[GFN1-xTB (tight binding)] zinc-blende InAs (F-43m), +2% uniaxial strain along [111], other dimensions held: E(ε) − E(0) = 2.711 meV atom⁻¹, tension-positive uniaxial stress = 1.534 GPa
[SevenNet-l3i5 (machine-learned potential)] Ba2SrTi3O9 (#65), +2% biaxial strain in the (001) plane, other dimensions held: E(ε) − E(0) = 11.63 meV atom⁻¹, mean biaxial stress (tension positive) = 6.916 GPa
[rigid-ion Morse (force field)] ordered Ge0.5Si0.5O2 (#65), +3% uniaxial strain along [100]: E(ε) − E(0) = 7.819 meV atom⁻¹, tension-positive uniaxial stress = 9.097 GPa
[EAM (force field)] CoPt7Ni6 (#12), +0.5% uniaxial strain along [001]: E(ε) − E(0) = 0.140 meV atom⁻¹, tension-positive uniaxial stress = 0.695 GPa
[DFT-PBE] villiaumite (NaF), +1.5% biaxial strain in the (111) plane, other dimensions held: E(ε) − E(0) = 1.382 meV atom⁻¹, mean biaxial stress (tension positive) = 1.521 GPa
[DFT-r2SCAN] YLu2ScO6 (#146), +1% biaxial strain in the (11-20) plane: E(ε) − E(0) = 1.736 meV atom⁻¹, mean biaxial stress (tension positive) = 2.396 GPa
[rigid-ion Morse (force field)] BaSrZr2O6 (Pmm2), -1.5% uniaxial strain along [010], other dimensions held (remark: doubtful): E(ε) − E(0) = 4.235 meV atom⁻¹, tension-positive uniaxial stress = -6.412 GPa
[MACE-MPA-0 (machine-learned potential)] Ge2SiN4 (I-42d), +2% biaxial strain in the (001) plane, other dimensions held: E(ε) − E(0) = 11.89 meV atom⁻¹, mean biaxial stress (tension positive) = 8.254 GPa
[DFT-r2SCAN] B1 InN, -0.75% uniaxial strain along [001]: E(ε) − E(0) = 0.537 meV atom⁻¹, tension-positive uniaxial stress = -1.618 GPa
[PET-MAD-S 1.6+D3(BJ) (machine-learned potential)] YCuTe2 (#156), +1.2% biaxial strain in the (10-10) plane: E(ε) − E(0) = 2.329 meV atom⁻¹, mean biaxial stress (tension positive) = 1.126 GPa
[DFT-PBE] Li4AgF5 (#166), +3% biaxial strain in the (0001) plane, other dimensions held: E(ε) − E(0) = 6.870 meV atom⁻¹, mean biaxial stress (tension positive) = 4.157 GPa
[MACE-MPA-0 (machine-learned potential)] ordered Cd0.75Zn0.25S (#8), -1.2% uniaxial strain along [100]: E(ε) − E(0) = 0.567 meV atom⁻¹, tension-positive uniaxial stress = -0.607 GPa
[GFN1-xTB (tight binding)] ordered In0.5Ga0.5P (#160), +2% biaxial strain in the (0001) plane: E(ε) − E(0) = 7.678 meV atom⁻¹, mean biaxial stress (tension positive) = 2.499 GPa
[MACE-MPA-0 (machine-learned potential)] Sr3ReH7 (#194), -1.5% uniaxial strain along [0001]: E(ε) − E(0) = 0.837 meV atom⁻¹, tension-positive uniaxial stress = -1.173 GPa
[SevenNet-l3i5 (machine-learned potential)] Pt3PdGeSi3 (#6), +2% uniaxial strain along [100]: E(ε) − E(0) = 1.909 meV atom⁻¹, tension-positive uniaxial stress = 1.907 GPa
[MACE-MPA-0 (machine-learned potential)] B1 BaTe, +2.4% uniaxial strain along [001]: E(ε) − E(0) = 5.086 meV atom⁻¹, tension-positive uniaxial stress = 1.462 GPa
[PET-OMat-S (machine-learned potential)] η2-AlCu (C2/m), +2.4% biaxial strain in the (001) plane, other dimensions held: E(ε) − E(0) = 12.65 meV atom⁻¹, mean biaxial stress (tension positive) = 5.636 GPa
[DFT-PBEsol] Sn2HfGeSi2N8 (Cm), +1.6% uniaxial strain along [001], other dimensions held: E(ε) − E(0) = 3.306 meV atom⁻¹, tension-positive uniaxial stress = 5.977 GPa
[DFT-PBE] wurtzite ZnS (#186), -1% biaxial strain in the (0001) plane: E(ε) − E(0) = 2.211 meV atom⁻¹, mean biaxial stress (tension positive) = -1.415 GPa
[GFN1-xTB (tight binding)] Ga5AlN6 (#157), +2% uniaxial strain along [11-20]: E(ε) − E(0) = 2.310 meV atom⁻¹, tension-positive uniaxial stress = 2.873 GPa
[DFT-r2SCAN] palmierite-type Sr3V2O8, +1.2% uniaxial strain along [0001]: E(ε) − E(0) = 1.009 meV atom⁻¹, tension-positive uniaxial stress = 1.901 GPa
[PET-OMat-S (machine-learned potential)] Re2MoO9 (#123), +4.5% biaxial strain in the (110) plane, other dimensions held: E(ε) − E(0) = 75.77 meV atom⁻¹, mean biaxial stress (tension positive) = 15.10 GPa
[Stillinger-Weber (force field)] Hg3SeTe2 (#156), -3.6% uniaxial strain along [0001]: E(ε) − E(0) = 6.411 meV atom⁻¹, tension-positive uniaxial stress = -1.750 GPa
[GFN1-xTB (tight binding)] HfTi3N4 (P4/mmm), +3% biaxial strain in the (100) plane, other dimensions held: E(ε) − E(0) = 27.12 meV atom⁻¹, mean biaxial stress (tension positive) = 12.91 GPa